Simulation summary

| crystal | space group | functional | density of states effective mass for electrons [m_0] | N_c at 300 K [cm⁻³] | energy separation to the next conduction band [eV] | hole mass [m_0] | density-of-states mass m_d* for holes [m_0] | valence band effective density of states N_v at 300 K [cm⁻³] |
|---|---|---|---|---|---|---|---|---|
| AsBr3Ca6N2 | C2/m | r2SCAN meta-GGA | 1.5 | 4.8e+19 | 0.34 | 8.6 | 9.4 | 7.2e+20 |